Calculated properties

PET-MAD-S 1.6 (machine-learned potential) run on Sc3C2 in P-3m1 (remark: doubtful: it relaxed to a cell whose proportions differ from the given one's by over 8%) finished: softest optical mode frequency at q = 0 (negative if unstable) = 151.4 cm^-1
r2SCAN meta-GGA run on VIrSb in F-43m, No. 216, pressurized to 2.5 GPa finished: net magnetic moment μ = 0.33 Bohr magnetons per atom
OFR2 run on Ba3OS2 in P-3m1 finished: volume = 27.6 Å^3/atom
PET-OMAD-S (machine-learned potential) run on Ti2NbCN2 in Imm2 finished: bulk elastic modulus = 259 GPa
HSE06 hybrid DFT run on Sr2ScTaO6 in P4/mmm, No. 123, using the Ba2ScTaO6 cell parameters finished: calculated minimum direct band gap = 4.670 eV
vdW-DF run on MgY2Li in P4mm, No. 99 (remark: doubtful: it includes the strain energy of another functional's geometry) finished: formation energy = 0.01 eV per atom
r²SCAN+D3(BJ)-ATM run on Ba3Sc4O9 in R-3, No. 148 (remark: doubtful) finished: electron band mass = 2.01 m0
vdW-DF3-opt2 run on BaSr2MgSi2O8 in P-3m1 finished: calculated energy band gap = 4.94 eV
DFT (PBEsol) run on ScCoC2 in Amm2, No. 38 finished: volume = 10.2 Å^3/atom
DFT (PBEsol) run on ZrV3P2 in I4mm, No. 107 finished: softest optical mode frequency at q = 0 (negative if unstable) = 140.9 cm^-1
EAM (force field) run on Ta2WTi3 in Amm2, No. 38 finished: bulk elastic modulus = 160 GPa
HSE06 hybrid DFT run on Fr2MgZnI6 in P-3m1 finished: formation energy = -1.30 eV per atom